1. VTi3HfN5 in Cm, monoclinic: LAK density of states within about 0.2 eV of the Fermi level 0.377 states/eV per atom
2. ZnCoO2 in P1, triclinic: rigid-ion Morse (force field) volume 11.8 Å³/atom